crystal & system & theory & remark & result \\
\hline
O3≡Ge• dangling bond near the GeO$_{2}$/Ge(001) interface & 3.7 Å into the amorphous GeO2 from interface 2, total charge 0, reaction: Ge• + HCl → Ge-Cl + H & LC-ωPBE & one path at one site in one model; the released atom ends up bonded, not free; an end point may not be fully relaxed; not checked against measurements & energy of the separated products relative to the separated reactants 0.91 eV \\
mono-H-terminated Si(111), one H per top-layer Si & etch step (*Si)GeH3 + HCl(g) → *SiH + GeH3Cl(g) (HCl breaking the last Ge-Si back bond), 1.15 nm² supercell & ωB97M-V//r2SCAN+rVV10 with a CCSD(T) cluster correction & not checked against measurements & adsorption energy of the unreacted molecule (negative = exothermic) -0.15 eV; ΔE$_{rxn}$ (separated reactants → separated products) -0.14 eV; energy of the adsorbed product state with respect to the separated reactants -0.31 eV; desorption energy of the volatile product 0.17 eV \\